First-principles data

amorphous CaMgSi2O6 network, reaction Mg-O + H2O → Mg-OH + H-O of one molecule with one Mg-O bond, at one 1.91 Å bond picked as typical, with the attacked Mg bonded to 4 O, and the leaving O to 1 Si, 1 Mg and 1 Ca at angles of 98° and 142° to the bond, with the molecule beside it, before it reacts
functional: r²SCAN+rVV10
remark: a learned potential made the glass; other bonds change too
Mg–O distance (attacked atom to leaving atom): 1.90 Å
r(Mg_attacked–O_molecule): 2.65 Å
O(molecule)–H(transferred) distance: 1.05 Å
separation between the departing oxygen and the hydrogen being transferred: 2.50 Å

amorphous MgSiO3, reaction Mg-O + HF → Mg-F + H-O of one molecule with one Mg-O bond, at one 2.03 Å bond picked as typical, with the attacked Mg bonded to 5 O, and the leaving O to 1 Si and 2 Mg at angles of 121° and 124° to the bond, in the product
functional: r²SCAN+rVV10
remark: a learned potential made the glass; other bonds change too; the molecule falls apart with no barrier; the attacked bond doesn't fully break
Mg–O distance (attacked atom to leaving atom): 2.06 Å
r(Mg_attacked–F_molecule): 2.17 Å
F(molecule)–H(transferred) distance: 1.35 Å
separation between the departing oxygen and the hydrogen being transferred: 1.02 Å